{"formula": "NiSiAs", "sg": "#216", "xc": "PBEsol", "mean density of states in a window of roughly ±0.4 eV centred on EF [states/eV per atom]": 0.538}
{"formula": "HfVO₄", "sg": "#14", "xc": "r2SCAN", "mean density of states in a window of roughly ±0.4 eV centred on EF [states/eV per atom]": 0.380, "spin polarization near the Fermi level [%]": 99.96, "highest spin moment of any atom [μB]": 0.842}
{"formula": "Sn₂Si₃CGe₄", "sg": "#44", "case": "bismuth incorporated on the germanium sublattice (Bi_{Ge}) (site 1 of 4), 12.5% Bi", "xc": "AM05", "mean density of states in a window of roughly ±0.4 eV centred on EF [states/eV per atom]": 0.147}
{"formula": "VNb₂CN₂", "sg": "#187", "case": "antimony incorporated on the vanadium sublattice (Sb_{V}), 1 in 4", "xc": "PBE", "mean density of states in a window of roughly ±0.4 eV centred on EF [states/eV per atom]": 0.449}
{"formula": "Hf5ZrAl2N2", "sg": "Cm", "case": "neutral Zr-on-Hf antisite (site 3 of 5), 30-atom cell", "xc": "PBE", "mean density of states in a window of roughly ±0.4 eV centred on EF [states/eV per atom]": 0.488}
{"formula": "cubic Laves phase CaPt₂", "xc": "PW91", "mean density of states in a window of roughly ±0.4 eV centred on EF [states/eV per atom]": 0.580}
{"formula": "Co₂Ni₂SiGe", "sg": "#6", "xc": "r2SCAN", "mean density of states in a window of roughly ±0.4 eV centred on EF [states/eV per atom]": 0.506, "spin polarization near the Fermi level [%]": -28.66, "highest spin moment of any atom [μB]": 1.314}
{"formula": "B27 FeB", "case": "cobalt incorporated on the iron sublattice (Co_{Fe}), 6.25% Co", "xc": "PBE", "mean density of states in a window of roughly ±0.4 eV centred on EF [states/eV per atom]": 0.767, "spin polarization near the Fermi level [%]": -61.60, "total magnetization of the cell [μB]": 17.43, "highest spin moment of any atom [μB]": 1.370}
{"formula": "La₂Ni₈AlGa", "sg": "#187", "xc": "PBE", "mean density of states in a window of roughly ±0.4 eV centred on EF [states/eV per atom]": 0.688}
{"formula": "AlB2-type VB₂", "case": "titanium incorporated on the vanadium sublattice (Ti_{V}), 1 in 8", "xc": "PBE+rVV10L", "mean density of states in a window of roughly ±0.4 eV centred on EF [states/eV per atom]": 0.402}
{"formula": "SnGeSi", "sg": "#156", "case": "boron incorporated on the silicon sublattice (B_{Si}) (next to 1 Ge and 3 Si), 12.5% B", "xc": "SCAN", "mean density of states in a window of roughly ±0.4 eV centred on EF [states/eV per atom]": 0.127}
{"formula": "TaNbAsP", "sg": "Imm2", "xc": "PBE+SOC", "mean density of states in a window of roughly ±0.4 eV centred on EF [states/eV per atom]": 0.224}